First-principles data

mBEEF gives Al$_6$OsReU$_4$ [P$\bar{3}$m1, trigonal] (remark: doubtful: the cell and its end members may not have kept one structure) a ΔE$_{mix}$ vs. P63/mmc U$_2$OsAl$_3$ and P63/mmc U$_2$ReAl$_3$ of 0.793 meV per atom.